DFT results

At the r2SCAN level, Sm₃Pm₂CeN₆ (No. 12) shows a net magnetic moment excluding the Pm and Sm 4f moments of 0.00 μB per formula unit.